Calculated properties

Pt2NiRb2Se4 in Fmmm by r²SCAN+rVV10 → absolute value of eQV_zz/h at the nickel nucleus 50.3 MHz, highest zero-field quadrupole resonance frequency of the Ni nuclei 25.5 MHz, electric field gradient (EFG) Vzz at selenium nuclei -8.10 ×10²¹ V/m², quadrupole asymmetry parameter for selenium 0.88
Sr4N2BrCl in R-3m by r²SCAN → absolute value of eQV_zz/h at the bromine nucleus 55.0 MHz, highest zero-field quadrupole resonance frequency of the Br nuclei 27.5 MHz, electric field gradient (EFG) Vzz at chlorine nuclei 1.55 ×10²¹ V/m², quadrupole asymmetry parameter for chlorine 0.00, absolute value of eQV_zz/h at the chlorine nucleus 3.05 MHz, highest zero-field quadrupole resonance frequency of the Cl nuclei 1.53 MHz
PuCaLi2Cl8 in P-1 by r²SCAN+U → absolute value of eQV_zz/h at the calcium nucleus 2.66 MHz, highest zero-field quadrupole resonance frequency of the Ca nuclei 0.524 MHz
MnBaSiSe4 in P21/m by r²SCAN+rVV10 → absolute value of eQV_zz/h at the manganese nucleus 23.4 MHz, highest zero-field quadrupole resonance frequency of the Mn nuclei 6.22 MHz, electric field gradient (EFG) Vzz at silicon nuclei -1.09 ×10²¹ V/m², quadrupole asymmetry parameter for silicon 0.74
MnZn4Po5 in I-4 by r²SCAN+rVV10 → absolute value of eQV_zz/h at the zinc nucleus 0.759 MHz, highest zero-field quadrupole resonance frequency of the Zn nuclei 0.218 MHz
La8Co2Ni in Cm by r²SCAN → absolute value of eQV_zz/h at the nickel nucleus 33.8 MHz, highest zero-field quadrupole resonance frequency of the Ni nuclei 18.2 MHz
RuCo2Zr8 in C2/m by r²SCAN → absolute value of eQV_zz/h at the ruthenium nucleus 34.9 MHz, highest zero-field quadrupole resonance frequency of the Ru nuclei 10.2 MHz
CaBaGeO4 in P21/m by r²SCAN → absolute value of eQV_zz/h at the calcium nucleus 2.11 MHz, highest zero-field quadrupole resonance frequency of the Ca nuclei 0.438 MHz, electric field gradient (EFG) Vzz at germanium nuclei 3.37 ×10²¹ V/m², quadrupole asymmetry parameter for germanium 0.90, absolute value of eQV_zz/h at the germanium nucleus 16.0 MHz, highest zero-field quadrupole resonance frequency of the Ge nuclei 2.48 MHz